crystal, space group, method, remark, enthalpy of formation [eV per atom]
Nb4VGa3, No. 140, BEEF-vdW, doubtful: it includes the strain energy of another functional's geometry, -0.31